compound  space group  theory  remark  result
Ba2Ga2As2P  C2/m  r2SCAN+rVV10  -  reflectance dip wavelength 520 nm; reflectance at the dip minimum 34 %
tetragonal ScZrFe2  P4/mmm  DFT (r2SCAN)  -  ρλ along the worst axis 10.3 ×10⁻¹⁶ Ω m²; degree of spin polarization of the current 24 %
YPt5Ga2  Immm  DFT (r2SCAN)  metallic, and in good metals electrons carry most of the heat  bulk modulus divided by modulus of rigidity 3.25; P-wave velocity V_P 4.14 km s⁻¹; S-wave velocity V_S 1.93 km s⁻¹; average acoustic velocity 2.18 km s⁻¹; Debye temperature T_D 252 K; minimum phonon thermal conductivity 0.67 W/m·K
monoclinic Ca2AlOsO6  P21/c  DFT (r2SCAN)  -  absolute local spin moment on Os including SOC 1.27 μ_B
monoclinic Y2RuGe2  C2/m  DFT (r2SCAN)  -  density of states at the Fermi energy 0.50 per eV per atom
rhombohedral Ba4YMn3O12  R-3m  r2SCAN+U  -  net magnetization 0.00 μB per atom
monoclinic La2NSeF  C2/m  DFT (r2SCAN)  -  electron effective mass at 18° from the a axis 6.6 m_e; electron effective mass perpendicular to that direction 1.1 m_e
rhombohedral K2PbZnCl6  R-3  r2SCAN+rVV10  -  calculated E_gap 3.48 eV